r2SCAN run on Ti2MnB2 (P4/mbm) finished: reflectivity at 58.4 nm (TDDFT) = 26.2 %, reflectivity at 30.4 nm (TDDFT) = 1.22 %, absorption length at 58.4 nm (TDDFT) = 8.6 nm, absorption length at 30.4 nm (TDDFT) = 11.5 nm
LDA run on Li3RuO4 (P2/c) finished: reflectivity at 58.4 nm (TDDFT) = 16.0 %, reflectivity at 30.4 nm (TDDFT) = 0.88 %, absorption length at 58.4 nm (TDDFT) = 7.3 nm, absorption length at 30.4 nm (TDDFT) = 19.7 nm